Simulation summary

crystal & space group & system & functional & remark & result \\
\hline
tungsten & - & (Vac_W–Co_W) defect complex, in the lowest form on its migration path & RPBE & - & local magnetic moment on the solute atom 1.5 Bohr magnetons; total magnetization change on defect formation 1.7 Bohr magnetons \\
Cu & Fm-3m & kink in the step along [1-10] on the (110) surface, unreconstructed, from the vicinal (15 17 -3) surface with kinks 7.6 Å apart and terraces 9.5 Å wide, mean over the Cu atoms with 11 neighbours within 3.03 Å & DFT (PBEsol) & - & outward relaxation perpendicular to the vicinal surface relative to the bulk-terminated position 0.03 Å; mean signed deviation of bond lengths from their bulk values -0.4 %; centroid of the occupied d-projected DOS with respect to E_F -2.82 eV \\
surface reaction CH3(ads) + O(ads) → CH2(ads) + OH(ads) on Ir(111) & - & - & r²SCAN+rVV10//rev-vdW-DF2 & not checked against measurements & ΔE_rxn (species adsorbed separately) 0.13 eV \\
IrAl & Pm-3m & free-standing 1.84 nm diameter [110] nanowire, 84 atoms per repeat, as Al42Ir42, 300 K, current along the wire & RPBE on rescaled r²SCAN geometries & not checked against measurements; the k-mesh may miscount a channel & ballistic Landauer conductance 11.1 G₀; area-specific ballistic conductance G_bal/A 0.315 ×10¹⁵ S/m²; ballistic conductance per unit area relative to bulk 0.980; conductivity relative to bulk at the same constant relaxation time 0.426 \\
bare Si(001)-2×1 surface & - & reaction SiH3CH3(g) → SiH2CH3* + H* (dissociative adsorption; SiH2CH3 goes to the Ge atom and H to the Si atom) at neighbouring atoms of two dimers in one row (bare Si and bare Ge), 2.36 nm² cell & transition-state theory on HSE06-D3(BJ)//r²SCAN+rVV10 & r2SCAN+rVV10 missed its lab check on barriers; a state with two lone dangling bonds may have a lower, spin-polarized form & log k (base 10, s⁻¹) referenced to the adsorbed state, T = 800 °C 9.4; log k (base 10, s⁻¹) referenced to the adsorbed state, T = 1000 °C 9.8 \\
a-SiN:H with 20 at.% H (Si44N62H26 model) & - & one Ar atom, at one cell's bottleneck, in a ring of 7 Si and 7 N atoms, centred 1.72 Å from the nearest atom of the undisturbed glass, closest contact Ar to H 2.33 Å, at the transition state & r²SCAN+rVV10 & the glass is a bond-switching model; bonds of the glass change & argon partial charge from Bader analysis -0.06 e; Δr_max of the host atoms 1.25 Å; deformation energy of the glass 1.35 eV \\
gaseous HfCl2Br⁺ & - & singlet, cation of: bromodichlorohafnium & ωB97X-D3(BJ) & - & harm. freq. (mode 1/6, ascending) 67 1/cm; harm. freq. (mode 2/6, ascending) 89 1/cm; harm. freq. (mode 3/6, ascending) 106 1/cm; harm. freq. (mode 4/6, ascending) 313 1/cm; harm. freq. (mode 5/6, ascending) 446 1/cm; harm. freq. (mode 6/6, ascending) 452 1/cm \\
B2 nickel monoaluminide & - & Ge_Ni defect & DFT (PBEsol) & not checked against measurements & elastic dipole P, with P_ij = P δ_ij (positive for expansion of the host) 8.3 eV \\
amorphous form of In2O3 & - & nearest metal to an H on metal at an O vacancy holding one H (charge +1) & HSE06 ΔSCF on r²SCAN geometries & not checked against measurements; a learned potential made the glass; some sites include a lasting rearrangement of the glass & dispersion (1 s.d.) of indium 3d core-level shifts among the 12 such sites occupied by indium 0.24 eV \\
H–Cs pair (neutral atoms, isolated) & - & lowest electronic state found, spin-unrestricted & scalar-relativistic r²SCAN & spin-contaminated, so the true ground state's may differ & net unpaired electron count at an internuclear distance of 0.05 Å 0.00; net unpaired electron count at an internuclear distance of 0.07 Å 0.00; net unpaired electron count at an internuclear distance of 0.1 Å 0.00; net unpaired electron count at an internuclear distance of 0.125 Å 0.00; net unpaired electron count at an internuclear distance of 0.15 Å 0.00; net unpaired electron count at an internuclear distance of 0.25 Å 0.00 \\
F in place of one Si atom in the top plane of the Mo/Si-terminated tetragonal MoSi2(110) surface & - & F relaxes off the site & rev-vdW-DF2 & this method missed its lab check on pure metals & F-for-Si substitutional energy with μ(F) = E(HF, gas) − ½E(H2, gas) and μ(Si) = E(solid Si) per atom 0.07 eV; E_segr from a like site at 4.5 Å depth to this site (negative if exothermic) -3.23 eV \\
indium(III) arsenide & F-43m, no. 216 & H interstitial at a (110) APB, after sliding sideways from the ideal structure, charge +1 & DFT (r2SCAN) & - & Bader charge on H at the most stable fault site -0.44 e; d_NN(H), lowest-energy fault site 1.844 Å; Bader charge of H far from the fault -0.32 e; shortest interatomic distance to H at a site far from the fault 1.534 Å \\
α-quartz silicon dioxide & - & (Vac_O–Vac_O) defect complex, charge +2, atom: Si with 2 O at 1.57 to 1.59 Å and 1 Si at 2.41 Å, 1.3 Å from the defect & r²SCAN ΔSCF & such values missed their lab check; the frozen core may make Si's shifts 10 to 20% too large & screening contribution to the Si 2p binding-energy shift with respect to the pristine crystal -0.50 eV \\
Ir2Si & Pnma, no. 62 & r2SCAN structure, axes b < a < c & DFT (r2SCAN) & - & ⟨v_F⟩ 3.73 ×10⁵ m/s \\
hydrolytic Si–N scission mediated by aqueous NH3 in a Si(NHSiH3)2(OH)-NHSiH3 cluster representing silicon nitride & - & 3 further explicit waters, etchant at 1 mol/L, associative path & r²SCAN-D4/SMD//B3LYP-D4 & this method missed its lab check & G_rel of the 3rd intermediate (adduct, T = 25 °C, zero at isolated reactants) 31.7 kJ mol⁻¹; relative Gibbs energy of the post-reaction complex (25 °C, separated reactants as zero) -20.6 kJ mol⁻¹ \\
polar orthorhombic Hf0.5Zr0.5O2 (space group 29) with cation-site In at 12.5% and compensating O vacancies on 3.12% of the O sublattice & - & stress-free, one quasi-random Hf14Zr14In4O62 cell, uniform polarization reversal through the tetragonal structure & r²SCAN+rVV10 & the tetragonal structure is distorted & mean anion–cation relative displacement 0.469 Å; effective anion charge averaged over the switching path -1.96 e \\
RuO4 adsorbed on Si(100)-(2×1), with one Cl on each dimer atom & - & coverage 0.85 per nm², reacted: split into Ru (on Si) and 4 × O (on Si), 4 Ru-O bonds opened & rev-vdW-DF2//r²SCAN+rVV10 & not checked against measurements; other products may be lower & reactive adsorption energy from the gas (negative if exothermic) -5.99 eV \\
an adlayer of OH on Al-terminated Al3Ta(110) & - & 1.4 nm² cell & RPBE//rev-vdW-DF2 & not checked against measurements; the surface itself rearranges; lies above a mixture of thinner and denser layers in rev-vdW-DF2 & E_f per adsorbate at 6.5 nm⁻² (average, referenced to H2O(g) and H2(g)) -1.03 eV; E_f per adsorbate at 8.6 nm⁻² (average, referenced to H2O(g) and H2(g)) -1.01 eV; E_f per adsorbate at 10.8 nm⁻² (average, referenced to H2O(g) and H2(g)) -1.01 eV; E_f per adsorbate at 15.1 nm⁻² (average, referenced to H2O(g) and H2(g)) -0.80 eV \\
gas-phase dissociative ionization e⁻ + TaCl3(OMe) → TaCl3⁺ + OCH3 + 2 e⁻ & - & - & ωB97M-V//ωB97X-D3(BJ) & not checked against measurements & thermochemical threshold at 0 K 12.08 eV \\
substitutional Sn on an Zn site with added H near the amorphous Al2O3/amorphous InGaZn4O7 interface & - & 2.3 Å into the amorphous InGaZn4O7 from interface 1 & DFT (r2SCAN) & one site in one model; not checked against measurements & detachment energy of hydrogen as a free atom when the Fermi level lies at the valence band edge of amorphous InGaZn4O7 3.86 eV; detachment energy of hydrogen as a free atom when the Fermi level lies at midgap of amorphous InGaZn4O7 3.20 eV; E_bind of H (isolated-atom reference, positive = stable against loss of the atom), E_F at the amorphous InGaZn4O7 CBM 2.54 eV \\
Si dangling bond back-bonded to three O atoms near the interface of SiO2 on Si0.75Ge0.25(001) strained to Si & - & 3.6 Å into the amorphous SiO2 from interface 2, total charge 0, reaction: Si• + HF → Si-F + H & r²SCAN+rVV10 & one path at one site in one model; the released atom ends up bonded, not free; not checked against measurements & forward reaction barrier 1.01 eV \\
amorphous InGaZnO4 of low density (4.75 g/cm³) & - & Zn atom (neighbours O at 1.84, 1.87 and 2.00 Å; nearest metal Zn at 2.93 Å), defect-free, quenched sample 8 & r²SCAN ΔSCF & not checked against measurements; a learned potential made the glass & XPS chemical shift ΔE_b of the Zn 2p level relative to its mean in the defect-free film 0.48 eV \\
Ni5Ga3Sn2 & Cmcm, no. 63 & r2SCAN structure, axes a < c < b & LAK & - & specific Sharvin conductance, (111) plane 0.673 ×10¹⁵ S/m² \\
monoclinic gallia & - & (Si_Ga–C_O) defect complex, in its lowest form at each charge & DFT (r2SCAN) & not checked against measurements & lowest of the three principal elastic dipole components, charge -1, Fermi level pinned to the VBM (positive = lattice dilation) 1.7 eV; middle of the three eigenvalues of the elastic dipole P, charge state q = -1, Fermi level pinned at the VBM, P > 0 for expansion 2.2 eV; largest principal elastic dipole component, q = -1, Fermi level referenced to and set at the VBM (positive sign for lattice dilation) 7.2 eV \\